Compound  Space group  Case  Theory  Remark  Formation energy [eV]  experimental value
chalcopyrite AgGaS2  -  neutral silver vacancy (V(Ag)), 32-atom cell, from the pure elements  r2SCAN  -  1.2  -
Ag2Ti2SiGe  Pmn21, No. 31  neutral silicon on the silver site (Si(Ag)) (next to 2 Ag, 3 Ge, 1 Si and 6 Ti), 24-atom cell, from the pure elements  PET-OMat-S (machine-learned potential)  -  0.3  -
Nb6AlGa  Pm-3  neutral Al-on-Nb antisite, 32-atom cell, from the pure elements  r2SCAN  -  -0.6  -
TaNbW2Se8  P-6m2  neutral Ta interstitial, 36-atom cell, from the pure elements  PBE+D3(BJ)  -  1.2  -
Ga2Al3Sb5  Imm2  neutral Sb vacancy (next to 1 Al and 3 Ga), 30-atom cell, from the pure elements  SCAN  doubtful: it includes the strain energy of another functional's geometry  3.4  -
InBAl2Sb4  Pmm2, No. 25  neutral antimony vacancy (V(Sb)) (next to 2 Al and 2 B), 32-atom cell, from the pure elements  PBEsol  -  2.7  -
SnGe2SiO8  C2/m, No. 12  neutral silicon on the germanium site (Si(Ge)), 36-atom cell, from the pure elements  PBE  doubtful: it includes the strain energy of another functional's geometry  -3.3  -
Mg6As2BiSb  C2, No. 5  neutral arsenic vacancy (V(As)) (site 1 of 2), 30-atom cell, from the pure elements  r2SCAN  doubtful: it includes the strain energy of another functional's geometry  3.8  -
Pb2Mg3As2O2  I4/mmm, No. 139  neutral magnesium interstitial (Mg(i)), 36-atom cell, from the pure elements  PBEsol  -  1.7  -
BaPd2SbBi  Pmm2, No. 25  neutral barium vacancy (V(Ba)) (next to 6 Bi, 9 Pd and 3 Sb), 30-atom cell, from the pure elements  PET-OMat-S (machine-learned potential)  -  3.2  -
ScAgO2  P63/mmc, No. 194  neutral scandium vacancy (V(Sc)), 32-atom cell, from the pure elements  r2SCAN  doubtful: it includes the strain energy of another functional's geometry  13.5  -
Si  -  neutral monovacancy (V(Si)), 32-atom cell, from the pure elements  PBE+D2  doubtful: it includes the strain energy of another functional's geometry  4.0  Si (Fd-3m): vacancy formation energy 4 eV (high-purity bulk, sealed in hydrogen atmosphere)